Calculated properties

1. Ti$_2$AlN in P6$_3$/mmc, Ga diffusing by the vacancy mechanism, Al-site substitutional–vacancy pair, vacancy also on the Al site: r2SCAN magnetic moment of Ga (at the transition state) 0 μB, relaxation volume (at the transition state) 1.4 Å³, shortest Ga-Ti distance (at the transition state) 2.80 Å, shortest Ga-Al distance (at the transition state) 2.96 Å